Simulation summary

| Formula | Space group | Case | Theory | Remark | Result |
|---|---|---|---|---|---|
| AlSbSe4 | C2/m, monoclinic | - | r²SCAN+rVV10 | without LO-TO splitting | highest Γ-point phonon frequency 334 cm^-1 |
| Cl3Mo | P-31c, trigonal | 600 K | r²SCAN+U+rVV10 | - | frequency at which the normalised accumulated lattice thermal conductivity reaches 50% 47 cm^-1; frequency at which the normalised accumulated lattice thermal conductivity reaches 90% 103 cm^-1 |
| C4Ca2FeMgO12 | P-1, triclinic | - | r²SCAN+U | - | ω_max 1569 cm^-1; zone-center wavenumber ν_LO of the highest longitudinal mode 1569 cm^-1; average phonon wavenumber 559 cm^-1; T_D derived from the average phonon frequency 1072 K; widest phononic band gap 272 cm^-1; zero-point energy correction 103.9 meV/atom |
| Ba3Al5 | P63/mmc | - | r2SCAN | - | superconducting pairing gap 0.96 meV; relative variation of the superconducting energy gap Δ 91 %; London length λ_L 110 nm; coherence length ξ 40 nm; γ (with electron-phonon mass enhancement) 19 mJ/(K² mol of formula units); sum of the spin-up and spin-down DOS at the Fermi energy 0.52 per eV per atom |